Calculated properties

When Sb2SSeTe in R3m (+1.5% biaxial strain in the (0001) plane) is calculated with PBE+D3, the mh* (harmonic average over directions) is 0.210 mₑ, the E(ε) − E(0) is 3.153 meV/atom and the ⟨σ∥⟩ (tension positive) is 1.217 GPa.

We ran DFT (PBE) on alpha-Zn3P2 in P42/nmc (-0.8% biaxial strain in the (001) plane) and found that its mh* (harmonic average over directions) is 0.196 mₑ, its E(ε) − E(0) is 0.887 meV/atom and its ⟨σ∥⟩ (tension positive) is -1.194 GPa.

When BiGaO₃ in Pm3̄m is calculated with optB88-vdW (remark: doubtful), the mh* (harmonic average over directions) is 1.450 mₑ.

We ran SCAN on cubic lead scandium niobate and found that its mh* (harmonic average over directions) is 0.471 mₑ.

We ran GLLB-SC on HfTi₂GeO₈ in Imm2 and found that its mh* (harmonic average over directions) is 2.506 mₑ.

When LuNaSSe in I4₁md (+1.5% [110] uniaxial strain) is calculated with r²SCAN+D3(BJ)-ATM, the mh* (harmonic average over directions) is 0.443 mₑ, the E(ε) − E(0) is 1.489 meV/atom and the uniaxial stress (tension positive) is 1.428 GPa.

When SrZn2P2 in P-3m1 is calculated with DFT-LDA, the mh* (harmonic average over directions) is 0.205 mₑ.

We ran DFT-LDA on InAl3O6 in R3 and found that its mh* (harmonic average over directions) is 2.158 mₑ.